DFT results

U4Ni11Ga20 (C2/m) was studied in r²SCAN, where its average atomic basin volume of uranium from Bader analysis equals 20.1 Å^3, its average atomic basin volume of nickel from Bader analysis equals 13.8 Å^3 and its average atomic basin volume of gallium from Bader analysis equals 14.9 Å^3.

Within r²SCAN, Cd1 F6 Rb3 (P21/c, #14) is found to have an average atomic basin volume of rubidium from Bader analysis of 26.5 Å^3, an average atomic basin volume of cadmium from Bader analysis of 12.9 Å^3 and an average atomic basin volume of fluorine from Bader analysis of 17.8 Å^3.

TlBaYBr6 (P-31c) was studied in r2SCAN+rVV10, where its average atomic basin volume of thallium from Bader analysis equals 33.7 Å^3, its average atomic basin volume of barium from Bader analysis equals 29.0 Å^3, its average atomic basin volume of yttrium from Bader analysis equals 14.7 Å^3 and its average atomic basin volume of bromine from Bader analysis equals 43.4 Å^3.

Within r²SCAN, full-Heusler Rh2MnGe is found to have an average atomic basin volume of rhodium from Bader analysis of 16.1 Å^3, an average atomic basin volume of manganese from Bader analysis of 9.8 Å^3 and an average atomic basin volume of germanium from Bader analysis of 12.9 Å^3.

Within r2SCAN+rVV10, Ba8 N1 S3 Se3 (R-3m, #166) is found to have an average atomic basin volume of barium from Bader analysis of 30.7 Å^3, an average atomic basin volume of nitrogen from Bader analysis of 24.9 Å^3, an average atomic basin volume of selenium from Bader analysis of 42.9 Å^3 and an average atomic basin volume of sulfur from Bader analysis of 38.2 Å^3.

Cs1 F6 Fe1 Sc1 (C2, #5) was studied in r2SCAN+U, where its average atomic basin volume of cesium from Bader analysis equals 37.5 Å^3, its average atomic basin volume of iron from Bader analysis equals 10.1 Å^3, its average atomic basin volume of scandium from Bader analysis equals 8.2 Å^3 and its average atomic basin volume of fluorine from Bader analysis equals 16.9 Å^3.

Within r²SCAN, Al1 Mn2 Ru3 (Cmmm, #65) is found to have an average atomic basin volume of manganese from Bader analysis of 10.0 Å^3, an average atomic basin volume of ruthenium from Bader analysis of 18.2 Å^3 and an average atomic basin volume of aluminum from Bader analysis of 5.2 Å^3.

Within r2SCAN+U, Ca1 Cu1 O3 Sr1 (Imm2, #44) is found to have an average atomic basin volume of strontium from Bader analysis of 15.4 Å^3, an average atomic basin volume of calcium from Bader analysis of 12.1 Å^3, an average atomic basin volume of copper from Bader analysis of 11.7 Å^3 and an average atomic basin volume of oxygen from Bader analysis of 13.9 Å^3.

Within r2SCAN+rVV10, In1 Te5 Y6 (C2/m, #12) is found to have an average atomic basin volume of yttrium from Bader analysis of 17.4 Å^3, an average atomic basin volume of indium from Bader analysis of 41.1 Å^3 and an average atomic basin volume of tellurium from Bader analysis of 41.1 Å^3.

Cu1 Ge1 Te3 Y1 (Pnma, #62) was studied in r2SCAN+rVV10, where its average atomic basin volume of yttrium from Bader analysis equals 16.8 Å^3, its average atomic basin volume of copper from Bader analysis equals 14.5 Å^3, its average atomic basin volume of germanium from Bader analysis equals 22.0 Å^3 and its average atomic basin volume of tellurium from Bader analysis equals 37.2 Å^3.

Within r²SCAN, Ga3 Sc2 Zn3 (Pmmm, #47) is found to have an average atomic basin volume of scandium from Bader analysis of 11.2 Å^3, an average atomic basin volume of zinc from Bader analysis of 17.0 Å^3 and an average atomic basin volume of gallium from Bader analysis of 19.5 Å^3.

Within r2SCAN+rVV10, Be2 F8 Sr1 Tl2 (C2, #5) is found to have an average atomic basin volume of thallium from Bader analysis of 25.6 Å^3, an average atomic basin volume of strontium from Bader analysis of 16.4 Å^3, an average atomic basin volume of beryllium from Bader analysis of 1.3 Å^3 and an average atomic basin volume of fluorine from Bader analysis of 14.3 Å^3.

C2 N1 O1 Ti4 (R-3m, #166) was studied in r²SCAN, where its average atomic basin volume of titanium from Bader analysis equals 7.9 Å^3, its average atomic basin volume of carbon from Bader analysis equals 12.2 Å^3, its average atomic basin volume of oxygen from Bader analysis equals 11.4 Å^3 and its average atomic basin volume of nitrogen from Bader analysis equals 11.6 Å^3.

Within r2SCAN+U, La2CuRhO6 (P-1) is found to have an average atomic basin volume of lanthanum from Bader analysis of 17.4 Å^3, an average atomic basin volume of copper from Bader analysis of 8.7 Å^3, an average atomic basin volume of rhodium from Bader analysis of 10.7 Å^3 and an average atomic basin volume of oxygen from Bader analysis of 11.7 Å^3.

Within r2SCAN+rVV10, C16H12Cl2CoN8 (P-1, #2) is found to have an average atomic basin volume of cobalt from Bader analysis of 8.9 Å^3, an average atomic basin volume of carbon from Bader analysis of 9.4 Å^3, an average atomic basin volume of nitrogen from Bader analysis of 16.5 Å^3, an average atomic basin volume of hydrogen from Bader analysis of 6.0 Å^3 and an average atomic basin volume of chlorine from Bader analysis of 29.9 Å^3.

Fe5 O24 P6 Sn1 (R3, #146) was studied in r2SCAN+U, where its average atomic basin volume of iron from Bader analysis equals 8.4 Å^3, its average atomic basin volume of tin from Bader analysis equals 9.4 Å^3, its average atomic basin volume of phosphorus from Bader analysis equals 2.8 Å^3 and its average atomic basin volume of oxygen from Bader analysis equals 15.2 Å^3.

Within r²SCAN, CaPd2Ge (Cmcm) is found to have an average atomic basin volume of calcium from Bader analysis of 13.5 Å^3, an average atomic basin volume of palladium from Bader analysis of 22.3 Å^3 and an average atomic basin volume of germanium from Bader analysis of 16.7 Å^3.

Within r2SCAN+U, MnNbMoO6 (P42nm) is found to have an average atomic basin volume of manganese from Bader analysis of 9.4 Å^3, an average atomic basin volume of niobium from Bader analysis of 9.1 Å^3, an average atomic basin volume of molybdenum from Bader analysis of 9.5 Å^3 and an average atomic basin volume of oxygen from Bader analysis of 12.7 Å^3.

Within r²SCAN, LaIr2SnSb (P4/nmm) is found to have an average atomic basin volume of lanthanum from Bader analysis of 21.7 Å^3, an average atomic basin volume of iridium from Bader analysis of 24.0 Å^3, an average atomic basin volume of tin from Bader analysis of 18.7 Å^3 and an average atomic basin volume of antimony from Bader analysis of 20.1 Å^3.

Within r2SCAN+rVV10, Ca5 S11 Sn3 (P-1, #2) is found to have an average atomic basin volume of calcium from Bader analysis of 14.1 Å^3, an average atomic basin volume of tin from Bader analysis of 18.6 Å^3 and an average atomic basin volume of sulfur from Bader analysis of 32.2 Å^3.

Mg8ZnGa2 (Immm) was studied in r²SCAN, where its average atomic basin volume of magnesium from Bader analysis equals 8.7 Å^3, its average atomic basin volume of zinc from Bader analysis equals 52.5 Å^3 and its average atomic basin volume of gallium from Bader analysis equals 49.5 Å^3.

Within r²SCAN, Co1 In1 La3 S7 (P63, #173) is found to have an average atomic basin volume of lanthanum from Bader analysis of 20.9 Å^3, an average atomic basin volume of cobalt from Bader analysis of 11.3 Å^3, an average atomic basin volume of indium from Bader analysis of 17.4 Å^3 and an average atomic basin volume of sulfur from Bader analysis of 27.5 Å^3.

Within r²SCAN, Zr3Pd2Zn4 (Cccm) is found to have an average atomic basin volume of zirconium from Bader analysis of 15.0 Å^3, an average atomic basin volume of palladium from Bader analysis of 20.4 Å^3 and an average atomic basin volume of zinc from Bader analysis of 16.0 Å^3.

Within r2SCAN+U, Cu2 F8 Ga1 Sr1 (P-1, #2) is found to have an average atomic basin volume of strontium from Bader analysis of 17.1 Å^3, an average atomic basin volume of copper from Bader analysis of 11.9 Å^3, an average atomic basin volume of gallium from Bader analysis of 6.5 Å^3 and an average atomic basin volume of fluorine from Bader analysis of 14.1 Å^3.

Within r2SCAN+rVV10, Ag1 Ba1 La1 S3 (Pnma, #62) is found to have an average atomic basin volume of silver from Bader analysis of 19.1 Å^3, an average atomic basin volume of barium from Bader analysis of 25.7 Å^3, an average atomic basin volume of lanthanum from Bader analysis of 21.4 Å^3 and an average atomic basin volume of sulfur from Bader analysis of 27.8 Å^3.

N6 Ta1 Y5 (C2/m, #12) was studied in r²SCAN, where its average atomic basin volume of yttrium from Bader analysis equals 12.9 Å^3, its average atomic basin volume of tantalum from Bader analysis equals 11.4 Å^3 and its average atomic basin volume of nitrogen from Bader analysis equals 14.6 Å^3.

Within r2SCAN+rVV10, Rb2 Se3 Te2 (C2/m, #12) is found to have an average atomic basin volume of rubidium from Bader analysis of 29.7 Å^3, an average atomic basin volume of tellurium from Bader analysis of 35.8 Å^3 and an average atomic basin volume of selenium from Bader analysis of 39.9 Å^3.

Au1 Ba1 Ce1 S1 Se2 (Cmcm, #63) was studied in r2SCAN+rVV10, where its average atomic basin volume of barium from Bader analysis equals 26.5 Å^3, its average atomic basin volume of cerium from Bader analysis equals 20.1 Å^3, its average atomic basin volume of gold from Bader analysis equals 23.5 Å^3, its average atomic basin volume of selenium from Bader analysis equals 32.3 Å^3 and its average atomic basin volume of sulfur from Bader analysis equals 25.2 Å^3.

Within r²SCAN, F14 Hg3 K6 (P3, #143) is found to have an average atomic basin volume of potassium from Bader analysis of 19.7 Å^3, an average atomic basin volume of mercury from Bader analysis of 20.9 Å^3 and an average atomic basin volume of fluorine from Bader analysis of 17.6 Å^3.

Ba3CaB24 (P4/mmm) was studied in r²SCAN, where its average atomic basin volume of barium from Bader analysis equals 21.7 Å^3, its average atomic basin volume of calcium from Bader analysis equals 13.5 Å^3 and its average atomic basin volume of boron from Bader analysis equals 9.4 Å^3.

Ag1 Cs2 F8 (C2/m, #12) was studied in r²SCAN, where its average atomic basin volume of cesium from Bader analysis equals 36.4 Å^3, its average atomic basin volume of silver from Bader analysis equals 9.9 Å^3 and its average atomic basin volume of fluorine from Bader analysis equals 15.9 Å^3.

Within r2SCAN+rVV10, Ag1 Bi1 Cl6 Na1 (C2/c, #15) is found to have an average atomic basin volume of sodium from Bader analysis of 9.5 Å^3, an average atomic basin volume of silver from Bader analysis of 16.5 Å^3, an average atomic basin volume of bismuth from Bader analysis of 20.3 Å^3 and an average atomic basin volume of chlorine from Bader analysis of 31.7 Å^3.